First-principles data

At the PBEsol ΔSCF on HSE06 geometries level, an O atom (bonded to 1 H at 0.97 Å and 3 Hf at 2.19 to 2.37 Å; bonded to the added H; 1.1 Å into the amorphous HfO2 from the SiO2/HfO2 interface nearest the channel's lower face) at interstitial H (charge +1; 1.2 Å into the amorphous HfO2 from the SiO2/HfO2 interface nearest the channel's lower face) in a stack of HfO2/SiO2 (IL)/Si(110) (remark: atoms' shifts narrowly missed their lab check; one small model of the interface; a final state kept from drawing electrons into an empty level; includes this model's interface dipole) shows a core-level O 1s binding-energy shift (relative to the mean line inside the amorphous SiO2 on the channel's upper face without the defect) of 0.95 eV, an initial-state part of the O 1s shift (relative to the mean line inside the amorphous SiO2 on the channel's upper face without the defect) of 1.19 eV and a final-state (screening) part of the O 1s shift (relative to the mean line inside the amorphous SiO2 on the channel's upper face without the defect) of -0.24 eV.